{"compound": "B2 RuSi", "system": "under uniaxial strain of -3% in the [001] direction", "method": "GGA-PBEsol", "remark": "doubtful", "density of states within about 0.2 eV of the Fermi level [states/eV per atom]": 0.119}
{"compound": "hafnium vanadium selenide (HfVSe4)", "space_group": "No. 12", "method": "PBE+D3(BJ)", "magnetic moment [μB/atom]": 0.19}
{"compound": "Fe2CoNi", "space_group": "Pmmm", "method": "MACE-MPA-0 (machine-learned potential)", "remark": "without LO-TO splitting", "highest zone-center phonon [cm-1]": 223}
{"compound": "SrGaGeH", "space_group": "P3m1", "method": "PET-OMat-S+D3(BJ) (machine-learned potential)", "bulk modulus [GPa]": 53}
{"compound": "tin bromide (SnBr4)", "space_group": "No. 215", "method": "r²SCAN+D3(BJ)", "Poisson's ratio (Hill average)": 0.222}
{"compound": "tungsten molybdenum chromium nitride (WMo6CrN8)", "space_group": "No. 6", "system": "ε_biax = +2% in the (001) plane, all other strains zero", "method": "DFT-LDA", "density of states within about 0.4 eV of the Fermi level [states/eV per atom]": 0.487, "energy relative to the unstrained cell [meV/atom]": 20.11, "mean in-plane stress, positive in tension [GPa]": 16.47}
{"compound": "inverse perovskite Yb3SnO", "method": "HSEsol", "remark": "4f levels left out", "computed band gap [eV]": 0.00}
{"compound": "GeSb2SeTe3", "system": "sheet", "method": "r²SCAN+rVV10", "remark": "doubtful", "electron affinity [eV]": 3.92}